Simulation summary

r2SCAN predicts that an In atom (bonded to 6 O; 3.64 Å from the defect) at interstitial H (charge -1; as a hydroxyl; nearest metals Ga at 2.3 Å, In at 2.4 Å, In at 2.6 Å, Zn at 2.7 Å and In at 2.7 Å) in amorphous In-Ga-Zn-O (In:Ga:Zn = 4:1:1) (remark: not checked against measurements; a learned potential made the glass; metals trap two of the electrons, and in HSE06 such forms are almost never as stable as charge +1; without the cell's charged background, about 0.2 eV higher per unit of positive charge; with the core hole its sign may differ) has an initial-state In 1s core-level shift (CLS) from the mean In binding energy in the defect-free film of -0.01 eV and an initial-state contribution to the In 1s binding energy shift, referenced to the same atom with no defect present of 0.07 eV.
ωB97M-V/C-PCM//B3LYP-D4 with no outer waters and a literature proton hydration energy predicts that [Pb(C₃H₄N₂)(H₂O)₄]²⁺ = [Pb(C₃H₄N₂)(OH)(H₂O)₂]⁺ + H₂O + H⁺ (aqueous) (ligand, in any protonation state: pyrazole) (remark: the same calculation in ωB97M-V/SMD missed its lab check) has a pKa (25 °C) of -0.6.